[r2SCAN] Cs2PdPoO6 (space group No. 164): electric field gradient V_zz at Cs = 5.89 ×10²¹ V/m², Cs-site field-gradient asymmetry parameter = 0.00, magnitude of C_Q(Cs) = 0.488 MHz, highest Cs NQR frequency = 0.105 MHz, electric field gradient V_zz at Po = -13.1 ×10²¹ V/m², Po-site field-gradient asymmetry parameter = 0.00
[r2SCAN] KBi(CO3)2 (space group No. 15): electric field gradient V_zz at K = -1.07 ×10²¹ V/m², K-site field-gradient asymmetry parameter = 0.10, magnitude of C_Q(K) = 1.56 MHz, highest K NQR frequency = 0.782 MHz, electric field gradient V_zz at Bi = 18.3 ×10²¹ V/m², Bi-site field-gradient asymmetry parameter = 0.68
[r2SCAN] TiRh6Zn5 (space group No. 65): electric field gradient V_zz at Ti = -0.19 ×10²¹ V/m², Ti-site field-gradient asymmetry parameter = 0.05, magnitude of C_Q(Ti) = 1.15 MHz, highest Ti NQR frequency = 0.247 MHz
[r2SCAN] Sc2Ni9Sn (space group No. 123): electric field gradient V_zz at Sc = 0.38 ×10²¹ V/m², Sc-site field-gradient asymmetry parameter = 0.00, magnitude of C_Q(Sc) = 2.00 MHz, highest Sc NQR frequency = 0.430 MHz, electric field gradient V_zz at Sn = 0.45 ×10²¹ V/m², Sn-site field-gradient asymmetry parameter = 0.00